First-principles data

CdSb2 (cadmium antimonide) (space group Pna21, no. 33) by DFT (PBEsol) -> direction-averaged hole mass m_h (harmonic mean) 0.364 mₑ, Hill-averaged shear modulus G_H 15.70 GPa, E_VRH 41.46 GPa, Poisson's ratio ν_H in the Hill approximation 0.320, longitudinal wave velocity of the polycrystalline aggregate 3.252 km/s